DFT results

Formula; Space group; System; Theory; Result; expt.
trigonal Cu2YLi2Te4; P-3m1, #164; -; optB86b-vdW; "density 5.68 g/cc; formation energy with respect to competing phases 29 meV per atom; D(E_F) 0.38 per eV per atom"; -
tetragonal Bi2MgBa; I4/mmm, #139; -; r2SCAN+rVV10; "density 7.08 g/cc; formation energy with respect to competing phases -16 meV per atom; energy of cohesion 3.09 eV atom⁻¹; D(E_F) 0.19 per eV per atom"; -
orthorhombic PtPd2CaO6; Cmmm, #65; -; r2SCAN; "density 7.70 g/cc; formation energy with respect to competing phases 35 meV per atom; energy of cohesion 4.47 eV atom⁻¹; D(E_F) 0.15 per eV per atom"; -
MgNiSi; Pnma; -; r2SCAN; "density 4.37 g/cc; formation energy with respect to competing phases -24 meV per atom; energy of cohesion 4.11 eV atom⁻¹; D(E_F) 0.36 per eV per atom"; -
trigonal SnSeS; P-3m1, #164; -; r2SCAN+rVV10; "density 5.15 g/cc; formation energy with respect to competing phases 11 meV per atom; energy of cohesion 3.55 eV atom⁻¹"; -
cubic RuMgScH6; F-43m, #216; -; r2SCAN; "density 3.98 g/cc; energy of cohesion 3.33 eV atom⁻¹; D(E_F) 0.317 per eV per atom"; -
Ta2BC; Cmcm; -; r2SCAN; "density 14.12 g/cc; formation energy with respect to competing phases 47 meV per atom; energy of cohesion 8.13 eV atom⁻¹; D(E_F) 0.33 per eV per atom"; -
HgGaAlSiAs4; Pc; -; r2SCAN+rVV10; "density 5.61 g/cc; formation energy with respect to competing phases 31 meV per atom; energy of cohesion 3.34 eV atom⁻¹"; -
orthorhombic Zn2HgSe3; Cmc21, #36; -; r2SCAN; "density 6.35 g/cc; formation energy with respect to competing phases 10 meV per atom; energy of cohesion 2.48 eV atom⁻¹"; -
orthorhombic HgCu; Cmcm, #63; no spin; r2SCAN; "density 13.24 g/cc; energy of cohesion 1.98 eV atom⁻¹; D(E_F) 0.265 per eV per atom"; -
tetragonal Al4Zn3CaLi; P4/mmm, #123; -; PBEsol; "density 3.81 g/cc; formation energy with respect to competing phases 21 meV per atom; D(E_F) 0.32 per eV per atom"; -
hexagonal WSeS; P-6m2, #187; -; r2SCAN+rVV10; "density 8.44 g/cc; formation energy with respect to competing phases 13 meV per atom; energy of cohesion 5.48 eV atom⁻¹"; -
1T-SiTe2; -; -; r2SCAN+D4; "density 5.58 g/cc; formation energy with respect to competing phases 131 meV per atom; D(E_F) 0.49 per eV per atom"; SiTe2 (phase not stated): density = 4.39 g/cm³
monoclinic Bi2AlCs3; C2/m, #12; -; r2SCAN+rVV10; "density 4.93 g/cc; formation energy with respect to competing phases 13 meV per atom; energy of cohesion 2.36 eV atom⁻¹"; -
orthorhombic TiP2O7; Fdd2, #43; -; r2SCAN+rVV10; "density 2.92 g/cc; formation energy with respect to competing phases 99 meV per atom; energy of cohesion 5.82 eV atom⁻¹"; TiP2O7 (cubic, Pa-3): density = 3.106 g/cm³ (x-ray data)
tetragonal MnBe3Se4; I-42m, #121; -; r2SCAN; "density 4.33 g/cc; formation energy with respect to competing phases 51 meV per atom; energy of cohesion 3.98 eV atom⁻¹"; -
orthorhombic TcMoNb2B6; Amm2, #38; -; r2SCAN; "density 7.70 g/cc; formation energy with respect to competing phases 14 meV per atom; energy of cohesion 6.83 eV atom⁻¹; D(E_F) 0.27 per eV per atom"; -
hexagonal BiPbIn; P63mc, #186; -; r2SCAN+rVV10; "density 9.80 g/cc; energy of cohesion 2.74 eV atom⁻¹; D(E_F) 0.498 per eV per atom"; -
InN; Pbca; -; r2SCAN; "density 6.55 g/cc; formation energy with respect to competing phases 54 meV per atom; energy of cohesion 3.63 eV atom⁻¹"; InN (P63mc): density = 6.88 g/cm³, cohesive energy = 3.86 eV per atom (heats of formation)
Zn2GeS4; I-42m; -; r2SCAN; "density 3.70 g/cc; formation energy with respect to competing phases 7 meV per atom; energy of cohesion 3.39 eV atom⁻¹"; -
cubic Al8Fe17Ta7; Fm-3m, #225; -; r2SCAN; "density 10.14 g/cc; formation energy with respect to competing phases 47 meV per atom; energy of cohesion 5.35 eV atom⁻¹; D(E_F) 0.28 per eV per atom"; -
orthorhombic VZn2N3; Imm2, #44; -; r2SCAN; "density 5.43 g/cc; formation energy with respect to competing phases -123 meV per atom; energy of cohesion 4.26 eV atom⁻¹"; -
tetragonal Zn3GeP2Se2; P-4m2, #115; -; r2SCAN+rVV10; "density 4.82 g/cc; formation energy with respect to competing phases 25 meV per atom; energy of cohesion 3.23 eV atom⁻¹"; -
triclinic (C2H6)(CH4)(HCl)2(PCl2F); P-1, #2; -; r2SCAN+rVV10; "density 1.39 g/cc; formation energy with respect to competing phases 34 meV per atom; energy of cohesion 3.42 eV atom⁻¹"; -